{"compound": "ScPO4", "space_group": "Cmmm", "method": "MACE-MPA-0 (machine-learned potential)", "incompressibility [GPa]": 207}
{"compound": "Al₃V₂", "space_group": "#12", "system": "+2% strain along [001], no Poisson relaxation", "method": "HSE06 hybrid DFT", "remark": "without LO-TO splitting", "highest phonon wavenumber at q = 0 (without LO–TO splitting) [1/cm]": 366}